DFT results

r2SCAN+rVV10 with HSE06 band edges gives the TaO₂(100)/cubic HfO₂(110) interface (remark: this method failed a lab check: a barrier's change between two metals on one substrate) an n-type Schottky barrier height of 0.932 eV and a p-type Schottky barrier height of 4.50 eV.

r2SCAN+rVV10 with HSE06 band edges gives the K(111)/hexagonal BN(0001) interface (remark: this method failed a lab check: a barrier's change between two metals on one substrate) an n-type Schottky barrier height of 0.526 eV and a p-type Schottky barrier height of 4.99 eV.

r2SCAN+rVV10 with HSE06 band edges predicts that the CoSi₂(110)/SrBi₂Ta₂O₉(100) interface (remark: this method failed a lab check: a barrier's change between two metals on one substrate) has an n-type Schottky barrier height of 0.770 eV and a p-type Schottky barrier height of 2.97 eV.

r2SCAN+rVV10 with HSE06 band edges gives the ScSe(100)/Nd₂S₃(100) interface (remark: this method failed a lab check: a barrier's change between two metals on one substrate; 4f levels left out) an n-type Schottky barrier height of -0.708 eV and a p-type Schottky barrier height of 2.14 eV.

r2SCAN+rVV10 with HSE06 band edges gives P-3m1 SiTe2(0001) on C2/c BiVO4(110) (remark: this method failed a lab check: a barrier's change between two metals on one substrate) an n-type Schottky barrier height of 1.63 eV and a p-type Schottky barrier height of 1.51 eV.

r2SCAN with HSE06 band edges predicts that IrGe on Si(110) has an n-type Schottky barrier height of 0.628 eV and a p-type Schottky barrier height of 0.491 eV.

r2SCAN with HSE06 band edges predicts that Ti deposited on InAlAs₂(110) (remark: this method failed a lab check: a barrier's change between two contacts on one III–V crystal; this method failed a lab check: a barrier's change between two nitrides or other such compounds on Si or Ge) has an n-type Schottky barrier height of 0.346 eV and a p-type Schottky barrier height of 1.01 eV.

r2SCAN+rVV10 with HSE06 band edges predicts that the Pt₅Se₄(001)/CdZnTe₂(100) [zincblende (110)] interface (remark: this method failed a lab check: a barrier's change between two metals on one substrate) has an n-type Schottky barrier height of 1.03 eV and a p-type Schottky barrier height of 0.497 eV.

r2SCAN+rVV10 with HSE06 band edges gives NiAl(110) on Sr2TiO4(001) (K2NiF4 structure) an n-type Schottky barrier height of 0.0705 eV.

r2SCAN+rVV10 with HSE06 band edges gives the TiSi(110)/HfSe₃(101̄) interface, fit 2 (remark: this method failed a lab check: a barrier's change between two metals on one substrate) an n-type Schottky barrier height of 0.811 eV and a p-type Schottky barrier height of 0.0154 eV.

r2SCAN with HSE06 band edges gives Cd on GaAs(110) (remark: this method failed a lab check: a barrier's change between two contacts on one III–V crystal; this method failed a lab check: a barrier's change between two nitrides or other such compounds on Si or Ge) an n-type Schottky barrier height of 0.888 eV and a p-type Schottky barrier height of 0.338 eV. When Cd on GaAs is measured, the Schottky barrier for electrons is 0.82 eV (film, 1e+16 carriers per cm³, MOCVD-grown GaAs, metal deposited in UHV, I-V).

r2SCAN with HSE06 band edges gives Gd deposited on InGaAs₂(001) (remark: this method failed a lab check: a barrier's change between two contacts on one III–V crystal; this method failed a lab check: a barrier's change between two nitrides or other such compounds on Si or Ge; 4f levels left out) an n-type Schottky barrier height of -0.248 eV and a p-type Schottky barrier height of 0.767 eV.

r2SCAN+rVV10 with HSE06 band edges gives the Ni₃Ge(110)/K₂SnCl₆(110) interface (remark: this method failed a lab check: a barrier's change between two metals on one substrate) an n-type Schottky barrier height of 0.00460 eV and a p-type Schottky barrier height of 3.69 eV.

r2SCAN+rVV10 with HSE06 band edges gives Fm-3m Au(111) on Cmce Bi2TeO6(111) (remark: this method failed a lab check: a barrier's change between two metals on one substrate) an n-type Schottky barrier height of 0.620 eV and a p-type Schottky barrier height of 2.35 eV.

r2SCAN+rVV10 with HSE06 band edges gives the Nb₃Te(111)/tetragonal PbTiO₃(100) interface (remark: this method failed a lab check: a barrier's change between two metals on one substrate) an n-type Schottky barrier height of 0.339 eV and a p-type Schottky barrier height of 2.52 eV.

r2SCAN+rVV10 with HSE06 band edges predicts that the Zr₂Se(110)/AlAs(110) interface (remark: this method failed a lab check: a barrier's change between two metals on one substrate) has an n-type Schottky barrier height of 0.852 eV and a p-type Schottky barrier height of 1.13 eV.

r2SCAN+rVV10 with HSE06 band edges predicts that the ZrSi₂(021)/KMgF₃(110) interface, fit 2 (remark: this method failed a lab check: a barrier's change between two metals on one substrate) has an n-type Schottky barrier height of 2.79 eV and a p-type Schottky barrier height of 7.00 eV.

r2SCAN with HSE06 band edges predicts that Zr5Si3 on Si(110) has an n-type Schottky barrier height of 0.306 eV and a p-type Schottky barrier height of 0.813 eV.

r2SCAN+rVV10 with HSE06 band edges predicts that the PtGe₂(010)/GeSe(100) interface (remark: this method failed a lab check: a barrier's change between two metals on one substrate) has an n-type Schottky barrier height of 0.653 eV and a p-type Schottky barrier height of 0.679 eV.

r2SCAN+rVV10 with HSE06 band edges gives the Ta₅Ge₃(211)/BaWO₄(101) interface (remark: this method failed a lab check: a barrier's change between two metals on one substrate) an n-type Schottky barrier height of 0.750 eV and a p-type Schottky barrier height of 5.47 eV.

r2SCAN+rVV10 with HSE06 band edges predicts that P63/mmc Ru(0001) on Pnma BaCu2S2(001) (remark: this method failed a lab check: a barrier's change between two metals on one substrate) has an n-type Schottky barrier height of 1.45 eV and a p-type Schottky barrier height of 0.586 eV.

r2SCAN+rVV10 with HSE06 band edges predicts that the YbHg(110)/Tm₂O₃(110) interface (remark: this method failed a lab check: a barrier's change between two metals on one substrate; 4f levels left out) has an n-type Schottky barrier height of 1.21 eV and a p-type Schottky barrier height of 4.44 eV.

r2SCAN+rVV10 with HSE06 band edges predicts that the NbAs(103)/BeTe(110) interface (remark: this method failed a lab check: a barrier's change between two metals on one substrate) has an n-type Schottky barrier height of 1.56 eV and a p-type Schottky barrier height of 0.828 eV.

r2SCAN+rVV10 with HSE06 band edges gives the LaRh₂(110)/InBr(110) interface (remark: this method failed a lab check: a barrier's change between two metals on one substrate) an n-type Schottky barrier height of 0.903 eV and a p-type Schottky barrier height of 0.403 eV.

r2SCAN+rVV10 with HSE06 band edges gives the Al(111)/GdAlO₃(100) interface (remark: this method failed a lab check: a barrier's change between two metals on one substrate; 4f levels left out) an n-type Schottky barrier height of 2.47 eV and a p-type Schottky barrier height of 4.36 eV.

r2SCAN+rVV10 with HSE06 band edges predicts that I4/mcm Hf2Ge(101) on Cmcm AgCuS(100) (remark: this method failed a lab check: a barrier's change between two metals on one substrate) has an n-type Schottky barrier height of 0.346 eV and a p-type Schottky barrier height of 0.783 eV.

r2SCAN+rVV10 with HSE06 band edges predicts that monolayer GaTe on Au(111) (remark: this method failed a lab check: a barrier's change between two contacts, against spectra) has an n-type Schottky barrier height of 0.644 eV and a p-type Schottky barrier height of 1.48 eV.

r2SCAN+rVV10 with HSE06 band edges predicts that Au(100)/1L-InSe (remark: this method failed a lab check: a barrier's change between two contacts, against spectra) has an n-type Schottky barrier height of 0.398 eV and a p-type Schottky barrier height of 2.01 eV.

r2SCAN+rVV10 with HSE06 band edges predicts that P6/mmm ZrB2(10-11) on C2/m As2Te3(001) (remark: this method failed a lab check: a barrier's change between two metals on one substrate) has an n-type Schottky barrier height of 0.243 eV and a p-type Schottky barrier height of 0.423 eV.

r2SCAN+rVV10 with HSE06 band edges predicts that the Ag(100)/KZnF₃(100) interface, fit 3 (remark: this method failed a lab check: a barrier's change between two metals on one substrate) has an n-type Schottky barrier height of 2.45 eV and a p-type Schottky barrier height of 3.93 eV.

r2SCAN with HSE06 band edges predicts that Ba deposited on Ga₂AsSb(110) (remark: this method failed a lab check: a barrier's change between two contacts on one III–V crystal; this method failed a lab check: a barrier's change between two nitrides or other such compounds on Si or Ge) has an n-type Schottky barrier height of 0.128 eV and a p-type Schottky barrier height of 0.283 eV.

r2SCAN+rVV10 with HSE06 band edges gives Sb(011̄2)/1L-WS₂ (remark: this method failed a lab check: a barrier's change between two contacts, against spectra) an n-type Schottky barrier height of 0.467 eV and a p-type Schottky barrier height of 1.60 eV.